formula	space group	case	functional	remark	result	expt.
CaLaIn4	Imm2	-	HSE06	-	average DOS within approximately ±0.2 eV of the Fermi level 0.439 states/eV per atom; GH 26.55 GPa; Young's modulus E in the Hill approximation 67.47 GPa; Voigt-Reuss-Hill Poisson ratio ν_VRH 0.271; polycrystalline longitudinal sound velocity 3.658 km/s; polycrystalline shear wave velocity 2.051 km/s	-
InGa2AlO6	R-3, #148	(0001)-plane biaxial strain: +1.5%	PBEsol	-	atomic volume 10.8 Å3/atom	-
cobalt diantimonide	I4/mcm, #140	-	AM05	-	ΔHf 0.04 eV per atom	CoSb2 (P21/c): formation enthalpy = -54 kJ/mol (298 K)
Ba3PbSn2O9	P-3m1, #164	-	r2SCAN	-	atomic volume 14.6 Å3/atom	-
BaAuGaSn2	I4mm	-	HISS	-	average DOS within approximately ±0.2 eV of the Fermi level 0.241 states/eV per atom	-
Ca2CdTe3	P-3m1	-	PBEsol	-	conduction-band effective mass 0.34 mₑ	-
HfTiVN3	P3m1	-	HISS	-	bulk modulus B0 265 GPa	-
Ca2YZn3	P4/mmm, #123	-	r2SCAN	doubtful	Drude plasma frequency for light polarized along c 4.204 eV	-
KZn2AlO4	I-42m, #121	-	PBEsol	-	ΔHf -1.92 eV per atom	-
TiBiS2	P-6m2, #187	-	SCAN	-	average DOS within approximately ±0.2 eV of the Fermi level 0.276 states/eV per atom; Fermi velocity averaged over the Fermi surface 7.284 10⁵ m/s; spin polarization near EF 7.30 %; max. atomic spin moment ms 0.696 Bohr magnetons	-
Ca3S2BrCl	Cm	-	PBEsol	-	ΔHf -2.22 eV per atom	-
TaRuCo	P63/mmc	-	PET-OMat-S (machine-learned potential)	-	bulk modulus B0 242 GPa	-